Calculated properties

HSE gives substitutional Al on an Zr site near the amorphous ZrO2/amorphous Al2O3 interface (6-coordinated site (all O) in amorphous ZrO2, 4.7 Å away from interface 1) (remark: one site in one model; a metastable level; the glass itself may hold the carrier; this method missed its lab check) a vertical transition level relative to the a-ZrO2 valence band maximum, q = 0 → -1 of 2.46 eV, a structural relaxation energy after vertical charging, q = 0 to q = -1 of 1.62 eV and a mass-weighted structural difference between the equilibrium geometries in charge states 0 and -1 of 4.3 amu^½ Å.